First-principles data

At the DD-r2SCANH level, lithium aluminium oxide (LiAlO₂) (space group Fd3̄m) shows a calculated Eg of 10.53 eV.
At the HSE06 with spin-orbit coupling level, chalcopyrite BeSnP₂ shows an offset of the lowest direct bandgap above the fundamental bandgap (HSE06 hybrid functional with spin–orbit interaction) of 0.11 eV and a HSE06 energy gap without minus with spin-orbit interaction of 0.04 eV.
At the DFT (r2SCAN) level, LaGe₃ (space group R3̄m) shows a magnetization M of 0.00 Bohr magnetons per atom.
According to DFT (r2SCAN), ZnIn₂GeN₄ (space group I4̄) has a mean atomic volume of 13.3 Å^3/atom.
At the r2SCAN+rVV10 level, ScTiSb (space group P6₃/mmc) shows a mass per unit volume of 5.85 g/cm3, a signed distance to the hull of all other phases (positive above) of 239 meV atom⁻¹, an E_coh per atom of 4.57 eV per atom and a D(EF) of 0.62 per eV per atom.
According to DFT (PBEsol), the (100) surface of CoCu12 (space group Im-3) has an E_surf of 1.77 J m⁻².
According to DFT (r2SCAN), EuPt₂Si₂ (space group I4/mmm) has a mass per unit volume of 11.16 g/cm3, a signed distance to the hull of all other phases (positive above) of 73 meV atom⁻¹, an E_coh per atom of 5.57 eV per atom and a D(EF) of 0.67 per eV per atom.
According to DFT (r2SCAN), GaSi2C4P (space group I-42m) has a bulk modulus B0 of 222 GPa.
According to DFT (r2SCAN), ZrGa2Al (space group I4/mmm) has a mean atomic volume of 17.1 Å^3/atom.
According to G0W0 with spin-orbit coupling, La₃CdP₃Te (space group R3m) has a calculated Eg of 0.34 eV.
According to DFT (r2SCAN), Ti31S32 (space group Cm) has a mass per unit volume of 4.41 g/cm3, a signed distance to the hull of all other phases (positive above) of 17 meV atom⁻¹, an E_coh per atom of 5.44 eV per atom and a D(EF) of 0.15 per eV per atom.
At the r2SCAN+rVV10 level, MgSc₂HfTe₆ (space group I4₁/amd) shows a mass per unit volume of 5.53 g/cm3, a signed distance to the hull of all other phases (positive above) of 44 meV atom⁻¹ and an E_coh per atom of 4.37 eV per atom.